Calculated properties

Sc4SrPbO8 [P-31m]; PBEsol; average electron effective mass 1.73 m_e